{"formula": "triclinic C28H28Br2N2O12", "sg": "P-1, No. 2", "xc": "r2SCAN+rVV10 shifted to the HSE06 gap", "zero-frequency electronic refractive index": 1.82, "optical dielectric constant": 3.31, "index of refraction n for 589 nm light": 1.90, "long-wavelength birefringence": 0.491, "optical birefringence at 589 nm": 0.617, "Abbe's number": 10}
{"formula": "rhombohedral ordered Rb2Se0.5S0.5", "sg": "R-3m, No. 166", "xc": "r2SCAN+rVV10 shifted to the HSE06 gap", "zero-frequency electronic refractive index": 1.80, "optical dielectric constant": 3.24, "index of refraction n for 589 nm light": 1.89, "long-wavelength birefringence": 0.001, "optical birefringence at 589 nm": 0.001, "Abbe's number": 11}
{"formula": "cubic Rb2AcNpO6", "sg": "Fm-3m, No. 225", "xc": "r2SCAN shifted to the HSE06 gap + spin-orbit coupling", "zero-frequency electronic refractive index": 1.97, "optical dielectric constant": 3.88, "index of refraction n for 589 nm light": 2.03, "energy at which direct absorption first reaches 1 per micrometre [eV]": 3.27, "computed blueshift of the absorption onset from the bandgap [eV]": 0.74, "energy at which direct absorption first reaches 10 per micrometre [eV]": 4.46}
{"formula": "C16H28N10NiO10", "sg": "P-1", "xc": "r2SCAN+rVV10 shifted to the HSE06 gap", "zero-frequency electronic refractive index": 1.65, "optical dielectric constant": 2.71, "index of refraction n for 589 nm light": 1.67, "long-wavelength birefringence": 0.139, "optical birefringence at 589 nm": 0.149, "Abbe's number": 44}
{"formula": "monoclinic Ca2Bi2O5", "sg": "P21/c, No. 14", "xc": "r2SCAN shifted to the HSE06 gap", "zero-frequency electronic refractive index": 2.22, "optical dielectric constant": 4.93, "index of refraction n for 589 nm light": 2.33, "long-wavelength birefringence": 0.157, "optical birefringence at 589 nm": 0.217, "Abbe's number": 14}
{"formula": "Ba3Tb2O5Cl2", "sg": "I4/mmm", "xc": "r2SCAN shifted to the HSE06 gap", "zero-frequency electronic refractive index": 1.87, "optical dielectric constant": 3.51, "index of refraction n for 589 nm light": 1.90, "long-wavelength birefringence": 0.003, "optical birefringence at 589 nm": 0.003, "Abbe's number": 41}
{"formula": "monoclinic ordered Cs1.5K0.5InBr3", "sg": "C2/m, No. 12", "xc": "r2SCAN+rVV10 shifted to the HSE06 gap", "zero-frequency electronic refractive index": 1.86, "optical dielectric constant": 3.48, "index of refraction n for 589 nm light": 1.93, "long-wavelength birefringence": 0.040, "optical birefringence at 589 nm": 0.046, "Abbe's number": 17}
{"formula": "rhombohedral TlAgSr2Br6", "sg": "R3, No. 146", "xc": "r2SCAN+rVV10 shifted to the HSE06 gap", "zero-frequency electronic refractive index": 1.86, "optical dielectric constant": 3.48, "index of refraction n for 589 nm light": 1.91, "long-wavelength birefringence": 0.016, "optical birefringence at 589 nm": 0.017, "Abbe's number": 24}
{"formula": "rhombohedral Ni2HfSnO6", "sg": "R3, No. 146", "xc": "r2SCAN+U shifted to the HSE06 gap", "zero-frequency electronic refractive index": 2.03, "optical dielectric constant": 4.11, "index of refraction n for 589 nm light": 2.07, "long-wavelength birefringence": 0.025, "optical birefringence at 589 nm": 0.027, "Abbe's number": 36}
{"formula": "monoclinic UTiO5", "sg": "C2/c, No. 15", "xc": "r2SCAN shifted to the HSE06 gap + spin-orbit coupling", "zero-frequency electronic refractive index": 2.32, "optical dielectric constant": 5.37, "index of refraction n for 589 nm light": 2.44, "long-wavelength birefringence": 0.083, "optical birefringence at 589 nm": 0.149, "Abbe's number": 14}
{"formula": "orthorhombic V3O5F", "sg": "Amm2, No. 38", "xc": "r2SCAN+U shifted to the HSE06 gap", "zero-frequency electronic refractive index": 2.65, "optical dielectric constant": 7.00, "index of refraction n for 589 nm light": 3.52, "long-wavelength birefringence": 0.524, "optical birefringence at 589 nm": 1.292, "energy at which direct absorption first reaches 1 per micrometre [eV]": 1.77}
{"formula": "triclinic Sr4Nb2O9", "sg": "P-1, No. 2", "xc": "r2SCAN shifted to the HSE06 gap", "zero-frequency electronic refractive index": 2.02, "optical dielectric constant": 4.07, "index of refraction n for 589 nm light": 2.07, "long-wavelength birefringence": 0.036, "optical birefringence at 589 nm": 0.038, "Abbe's number": 27}